DFT results

DFT (r2SCAN) gives KReF$_{6}$ (R-3m, rhombohedral) a Re spin moment magnitude (with SOC) of 0.88 Bohr magnetons and a net spin magnetisation including spin-orbit coupling of 1.94 μB per formula unit. r2SCAN+U predicts that SnV$_{2}$WO$_{8}$ (Cmmm, orthorhombic) has a V spin moment magnitude (with SOC) of 1.51 Bohr magnetons. DFT (r2SCAN) predicts that K$_{4}$Sc$_{3}$PaS$_{8}$ (R-3m, rhombohedral) has a Pa spin moment magnitude (with SOC) of 0.90 Bohr magnetons and a net spin magnetisation including spin-orbit coupling of 1.66 μB per formula unit. DFT (r2SCAN) gives Ba$_{2}$PuO$_{3}$ (Cmc2$_{1}$, orthorhombic) a Pu spin moment magnitude (with SOC) of 4.07 Bohr magnetons. r2SCAN+rVV10 predicts that Cs$_{2}$Sc$_{2}$PaSe$_{6}$ (C2/m, monoclinic) has a Pa spin moment magnitude (with SOC) of 0.86 Bohr magnetons and a net spin magnetisation including spin-orbit coupling of 0.93 μB per formula unit. r2SCAN+U predicts that SrYPuO$_{6}$ (P-31c, trigonal) has a Pu spin moment magnitude (with SOC) of 1.12 Bohr magnetons and a net spin magnetisation including spin-orbit coupling of 0.96 μB per formula unit. DFT (r2SCAN) gives NiRh$_{5}$Pt$_{4}$ (P4/mmm, tetragonal) a Ni spin moment magnitude (with SOC) of 0.90 Bohr magnetons and a net spin magnetisation including spin-orbit coupling of 0.98 μB per formula unit. DFT (r2SCAN) predicts that NiRh$_{4}$Pt$_{5}$ (Pmmm, orthorhombic) has a Ni spin moment magnitude (with SOC) of 0.97 Bohr magnetons. DFT (r2SCAN) predicts that KAmO2(CO3) (P63/mmc) has an Am spin moment magnitude (with SOC) of 3.28 Bohr magnetons. DFT (r2SCAN) predicts that Na$_{2}$BaNpF$_{8}$ (I-4m2, tetragonal) has a Np spin moment magnitude (with SOC) of 2.53 Bohr magnetons and a net spin magnetisation including spin-orbit coupling of 2.88 μB per formula unit. r2SCAN+U+rVV10 gives NiHfCl$_{6}$ (P-31c, trigonal) a Ni spin moment magnitude (with SOC) of 1.67 Bohr magnetons. DFT (r2SCAN) predicts that Fe7PtN2 (Fm-3m) has a Pt spin moment magnitude (with SOC) of 0.39 Bohr magnetons and a net spin magnetisation including spin-orbit coupling of 19.64 μB per formula unit. r2SCAN+rVV10 predicts that YbTc$_{2}$O$_{8}$ (P-3m1, trigonal) has an Yb spin moment magnitude (with SOC) of 0.27 Bohr magnetons. DFT (r2SCAN) gives Ti$_{2}$TaFe$_{3}$ (P4/mmm, tetragonal) a Ti spin moment magnitude (with SOC) of 0.62 Bohr magnetons and a Fe spin moment magnitude (with SOC) of 1.33 Bohr magnetons. DFT (r2SCAN) predicts that Tl2PdF5 (P4/mmm) has a Pd spin moment magnitude (with SOC) of 0.39 Bohr magnetons. r2SCAN+U+rVV10 gives HfVBr6 (P-31m) a V spin moment magnitude (with SOC) of 2.49 Bohr magnetons. r2SCAN+rVV10 predicts that LiIn2NpCl6 (C2/m) has a Np spin moment magnitude (with SOC) of 3.53 Bohr magnetons and a net spin magnetisation including spin-orbit coupling of 3.88 μB per formula unit. r2SCAN+rVV10 gives Pb$_{2}$YUS$_{6}$ (R3, rhombohedral) a U spin moment magnitude (with SOC) of 1.07 Bohr magnetons. r2SCAN+rVV10 gives K$_{2}$Zn$_{2}$MnTe$_{4}$ (C2/m, monoclinic) a Mn spin moment magnitude (with SOC) of 4.51 Bohr magnetons. r2SCAN+U predicts that Pu$_{2}$HCl$_{3}$ (C2/m, monoclinic) has a Pu spin moment magnitude (with SOC) of 4.66 Bohr magnetons. r2SCAN+U+rVV10 gives orthorhombic Ti₂I₃Cl₃ (Amm2) a Ti spin moment magnitude (with SOC) of 0.79 Bohr magnetons. DFT (r2SCAN) gives Fe$_{2}$Pt$_{5}$Ge (Pbam, orthorhombic) a Fe spin moment magnitude (with SOC) of 3.38 Bohr magnetons. r2SCAN+rVV10 gives Na$_{2}$Y$_{2}$PaS$_{6}$ (C2/m, monoclinic) a Pa spin moment magnitude (with SOC) of 0.81 Bohr magnetons and a net spin magnetisation including spin-orbit coupling of 0.93 μB per formula unit. DFT (r2SCAN) predicts that Ti12Al3Sb (Pmmm) has a Ti spin moment magnitude (with SOC) of 0.76 Bohr magnetons and a net spin magnetisation including spin-orbit coupling of 13.53 μB per formula unit.